monoclinic MgO8V3 (C2/c, no. 15) was studied in r²SCAN+U, where its V 3d orbital occupancy per atom equals 2.9, its occupied V 3d band centre relative to the VBM equals -4.39 eV, its O 2p orbital occupancy per atom equals 4.8 and its occupied O 2p band centre relative to the VBM equals -3.73 eV.

monoclinic Ag2Au4Zn5 (P2/m, no. 10) was studied in r²SCAN, where its Ag 4d orbital occupancy per atom equals 9.9, its occupied Ag 4d band center relative to the Fermi level equals -5.02 eV, its Au 5d orbital occupancy per atom equals 9.8, its occupied Au 5d band center relative to the Fermi level equals -5.07 eV, its Zn 3d orbital occupancy per atom equals 10 and its occupied Zn 3d band center relative to the Fermi level equals -7.83 eV.

tetragonal Mg3Pt12Ti (P4/mmm, no. 123) was studied in r²SCAN, where its Ti 3d orbital occupancy per atom equals 2.8, its occupied Ti 3d band center relative to the Fermi level equals -2.95 eV, its Pt 5d orbital occupancy per atom equals 9.0 and its occupied Pt 5d band center relative to the Fermi level equals -3.43 eV.

monoclinic C2N3Sc8 (C2/m, no. 12) was studied in r²SCAN, where its Sc 3d orbital occupancy per atom equals 1.6, its occupied Sc 3d band center relative to the Fermi level equals -2.34 eV, its C 2p orbital occupancy per atom equals 3.5, its occupied C 2p band center relative to the Fermi level equals -2.28 eV, its N 2p orbital occupancy per atom equals 4.3 and its occupied N 2p band center relative to the Fermi level equals -3.96 eV.

Within r²SCAN, CoTi4Se8 (C2/m) is found to have a Co 3d orbital occupancy per atom of 7.7, an occupied Co 3d band center relative to the Fermi level of -2.11 eV, a Ti 3d orbital occupancy per atom of 2.7, an occupied Ti 3d band center relative to the Fermi level of -3.06 eV, a Se 4p orbital occupancy per atom of 4.5 and an occupied Se 4p band center relative to the Fermi level of -3.54 eV.

Within r²SCAN, La3RhZn (Fmmm) is found to have a Zn 3d orbital occupancy per atom of 9.9 and an occupied Zn 3d band center relative to the Fermi level of -7.07 eV.

Within r²SCAN+rVV10, monoclinic C11H16BNO4 (P2_1, no. 4) is found to have a C 2p orbital occupancy per atom of 2.8, an occupied C 2p band centre relative to the VBM of -4.13 eV, a H 1s orbital occupancy per atom of 0.6, an occupied H 1s band centre relative to the VBM of -5.26 eV, a B 2p orbital occupancy per atom of 1.3 and an occupied B 2p band centre relative to the VBM of -4.19 eV.

tetragonal Ga2PoSe4 (I4/m, no. 87) was studied in r²SCAN+rVV10, where its Ga 4s orbital occupancy per atom equals 1.0, its occupied Ga 4s band centre relative to the VBM equals -7.19 eV, its Ga 4p orbital occupancy per atom equals 1.7, its Po 6p orbital occupancy per atom equals 3.6, its occupied Po 6p band centre relative to the VBM equals -2.20 eV and its Se 4p orbital occupancy per atom equals 4.4.

orthorhombic Ag2AlInSr (Imm2, no. 44) was studied in r²SCAN, where its Al 3p orbital occupancy per atom equals 2.6 and its occupied Al 3p band center relative to the Fermi level equals -2.48 eV.

Within r²SCAN, triclinic AlGa2V6 (P-1, no. 2) is found to have an Al 3p orbital occupancy per atom of 2.5 and an occupied Al 3p band center relative to the Fermi level of -3.10 eV.

Within r²SCAN+rVV10, C7H6FNO (P21/c) is found to have a C 2p orbital occupancy per atom of 2.7, an occupied C 2p band centre relative to the VBM of -4.49 eV, a H 1s orbital occupancy per atom of 0.6, an occupied H 1s band centre relative to the VBM of -5.95 eV, an O 2p orbital occupancy per atom of 4.7 and an occupied O 2p band centre relative to the VBM of -2.51 eV.

monoclinic Se5Sn5Te (C2/m, no. 12) was studied in r²SCAN+rVV10, where its Sn 5s orbital occupancy per atom equals 1.8, its occupied Sn 5s band center relative to the Fermi level equals -6.24 eV, its Sn 5p orbital occupancy per atom equals 1.9, its Te 5s orbital occupancy per atom equals 1.7, its occupied Te 5s band center relative to the Fermi level equals -11.72 eV and its Te 5p orbital occupancy per atom equals 4.2.